crystal, symmetry, case, functional, result
palladium silicide (Pd2Si), P-62m, -, DFT-r2SCAN, net moment 0.0 μB per atom
ZnZr32Te31, Cm, -, DFT-r2SCAN, density 7.30 g/cm³; energy above competing phases 50 meV/atom; cohesive energy 4.94 eV/atom; states at Fermi level 0.41 per eV per atom
Al7Ge8SbO28, P1, -, DFT-HSE06, calculated least direct gap 4.83 eV; calculated band gap with spin-orbit coupling 4.63 eV; density 4.32 g/cm³; energy above competing phases 48 meV/atom
V4Mo3Al intermetallic, P4/mmm, -, "r2SCAN, from the Fermi surface", mean plasma frequency 4.02 eV
Pu2Cu7 intermetallic, R-3m, -, DFT-r2SCAN, shear modulus 36 GPa; Young's modulus 96 GPa
UPtSn intermetallic, P-62m, -, DFT-r2SCAN, surface energy of the lowest termination of the easiest face 0.95 J/m²; work function of the lowest termination of the easiest face 4.57 eV
iron cobalt boride (FeCoB2), Pmc21, -, DFT-r2SCAN, volume 8 Å³ per atom
lanthanum vanadium germanide (LaVGe3), P63/mmc, compare: elements, DFT-PBEsol, volume in PBEsol 18.73 Å³ per atom; formation energy in PBEsol -0.639 eV per atom; largest moment on an atom in PBEsol 0.00 μB